Calculated properties

Q: What does r²SCAN+D3(BJ) give for a P_S center (site 4 of 6) in S6 Sb3 Sc1 (space group P2₁/m, #11) (site fraction 1/24)?
A: The lattice parameter a is 10.90 Å, the length of lattice vector b is 3.718 Å, the c-axis lattice parameter is 11.47 Å, the average distance from the impurity site to its closest neighbour is 2.500 Å and the relative change in mean atomic volume is -1.020 %.